DFT results

formula & space group & system & functional & remark & highest zone-center phonon [cm-1] \\
\hline
Al4AsTe3 & I4/mmm & - & DFT-PBEsol & without LO-TO splitting & 234 \\
Ga2In3As3Sb2 & Imm2 & - & DFT (r2SCAN) & without LO-TO splitting & 241 \\
triclinic CH$_2$N$_4$ & P1 & P = 2 GPa & r²SCAN+D3(BJ) & without LO-TO splitting & 3317 \\
rhombohedral BeCdHg$_3$S$_5$ & R3m & - & hybrid DFT (HSE06) & without LO-TO splitting & 621 \\